[ωB97X-D3(BJ)] gaseous InF3(CO)⁻, doublet, in loosely held pieces, anion of: carbonyltrifluoroindium: Hirshfeld charge of the indium atom = 0.37 e, per-atom F Hirshfeld charge = -0.45 e, In Hirshfeld spin population = 0.77, Hirshfeld spin population on each F atom = 0.08